First-principles data

one-shot HSE06 on r²SCAN+rVV10 orbitals and geometries predicts that a vacuum-separated ZrO2 (-111) slab containing 6 cation layers and constructed from the monoclinic structure (space group P21/c) (bare, doped with 1 La for Zr and 1 F for O per 44 Å² cell, dopants in the outermost cation layer) (remark: not checked against measurements) has a La doping energy relative to hexagonal La2O3 and HF as reactants and monoclinic ZrO2 and H2O as products of -2.330 eV per La.